Si on Ga's site with added H near the interface of Si3N4 on the polar faces of Al0.25Ga0.75N, in Al0.25Ga0.75N, 3.2 Å from the metal-polar Al0.25Ga0.75N(0001)/Si3N4 interface (no. 1)
functional: HSE06
remark: one site in one model; not checked against measurements
energy gained by moving H from an interstitial site 5.8 Å into Al0.25Ga0.75N to the bound site, E_F at the conduction-band edge of Al0.25Ga0.75N: 0.40 eV